DFT results

Compound & Space group & System & Method & Remark & Result \\
\hline
Au2SbTe & #187 & - & PBEsol & - & heat of formation 0.0 eV per atom \\
Ni2RuW & #119 & - & MS-B86bl & - & cell volume per atom 13 Å³/atom \\
PdNiTe4 & P2/m & - & rVV10 & without LO-TO splitting & top zone-centre optical mode 198 cm-1 \\
GeSiC & P3m1 & -3% uniaxial strain along [0001] & PBEsol & - & cell volume per atom 14 Å³/atom \\
NbRuP & F-43m & - & r2SCAN & - & hole effective mass (harmonic mean over directions) 0.600 m0 \\
InAl2As3 & I-4m2 & on the lattice of InAl2P3 & r2SCAN & - & avg. NN distance r_NN 2.404 Å; average As-site bond length (4 nearest neighbors) 2.432 Å \\
RbScZnCl6 & P312 & - & HSE06+BSE & - & E_b^exc of the direct-exciton ground state 1.511 eV; optical gap (lowest bright exciton) 3.777 eV; refractive index at 589 nm including excitonic effects 1.863 \\
Cu3N & Pm-3m & +1.6% biaxial strain in the (110) plane & MACE-MPA-0 (machine-learned potential) & - & energy relative to the unstrained structure 3.184 meV/atom; mean in-plane stress (negative in compression) 2.296 GPa \\
Ba2Te2Se3S & Fmm2 & - & LDA & - & density of states N(E) averaged over approximately E_F ± 0.4 eV 0.234 states/eV per atom \\
TaIrCu & Imm2 & - & SevenNet-0 (machine-learned potential) & - & bulk elastic modulus 211 GPa \\
In3BP2Sb2 & #8 & - & OFR2 & - & cell volume per atom 25 Å³/atom \\
SrYAgSe3 & Cmcm & - & PBEsol & - & bulk elastic modulus 50 GPa \\